Calculated properties

GaAs (F-43m) with Sc on 6.25% of the Ga sites (1.4×10²¹ cm⁻³), periodic array of neutral dopants, at the undoped r2SCAN lattice, no spin-orbit coupling by HSE06 on r2SCAN geometries (remark: not checked against measurements) -> root-mean-square matrix element for electron scattering by dopants, multiplied by the cell volume, at wavevector transfer 1.11 Å⁻¹ and 0.41 eV from the band edge 74 eV Å³
2H-WS2 (P63/mmc) substitutionally doped with chlorine to 5.7×10²⁰ cm⁻³ (1.56% of the sulfur sites), bulk layered host, neutral dopants in periodic supercell geometry, lattice held at undoped r2SCAN+rVV10 values, site sym. m, w/o SOC by LAK on r2SCAN+rVV10 geometries (remark: not checked against measurements; another form is close in energy, and other methods may prefer it) -> root-mean-square matrix element for electron scattering by dopants, multiplied by the cell volume, at wavevector transfer 1.14 Å⁻¹ and 0.01 eV from the band edge 59 eV Å³